ωB97M-V//ωB97X-D3(BJ) predicts that the reactant-side complex (gas-phase protolysis, SiH2I2 + HN(CH3)2 → SiH2IN(CH3)2 + HI) (spin multiplicity 1) (remark: not checked against measurements) has an enthalpy relative to the separated reactants at 298 K of -35.7 kJ mol⁻¹.

PW6B95-D3(BJ)//ωB97X-D3(BJ) gives the reactant complex of the gas-phase ligand exchange HfHI3 + AlH3 → HfH2I2 + AlH2I (singlet) (remark: not checked against measurements) an enthalpy relative to the separated reactants at 298 K of -179.2 kJ mol⁻¹.

PW6B95-D3(BJ)//ωB97X-D3(BJ) predicts that the prereaction complex for the ligand exchange TaH2F3(g) + BH3(g) → TaH3F2(g) + BH2F(g) (spin multiplicity 1) (remark: not checked against measurements) has an enthalpy relative to the separated reactants at 298 K of -192.6 kJ mol⁻¹.

r2SCAN-D4//ωB97X-D3(BJ) predicts that the pre-reactive complex for the oxidative addition reaction RuH2(PF3)3 + CH3CH2I → RuH2(C2H5)I(PF3)3 in the gas phase (spin multiplicity 1) (remark: not checked against measurements) has an enthalpy relative to the separated reactants at 298 K of -109.8 kJ mol⁻¹.

PW6B95-D3(BJ)//ωB97X-D3(BJ) predicts that the product complex of the gas-phase silylation Ru(Me-amd)2(CO)2 + SiH2Cl2 → Ru(Me-amd)(SiHCl2)(CO)2 + HMe-amd (singlet; HMe-amd: N,N'-dimethylacetamidine, Me-amd: N,N'-dimethylacetamidinate) (remark: not checked against measurements) has an enthalpy relative to the separated reactants at 298 K of -138.9 kJ mol⁻¹.

PW6B95-D3(BJ)//ωB97X-D3(BJ) gives the reactant complex of the gas-phase insertion MoH2(EtCp)2 + SiH2 → MoH(EtCp)2(SiH3) (spin multiplicity 1) (remark: not checked against measurements) an enthalpy relative to the separated reactants at 298 K of -126.2 kJ mol⁻¹.

PW6B95-D3(BJ)//ωB97X-D3(BJ) gives the pre-reactive complex of the gas-phase protonolysis reaction Hf(N(CH3)2)4 + H2O2 -> Hf(N(CH3)2)3(OOH) + HN(CH3)2 (spin multiplicity 1) (remark: not checked against measurements) an enthalpy relative to the separated reactants at 298 K of -45.2 kJ mol⁻¹.

PW6B95-D3(BJ)//ωB97X-D3(BJ) gives the prereaction complex for the ligand exchange HfH3Cl(g) + BH3(g) → HfH4(g) + BH2Cl(g) (spin multiplicity 1) (remark: not checked against measurements) an enthalpy relative to the separated reactants at 298 K of -249.5 kJ mol⁻¹.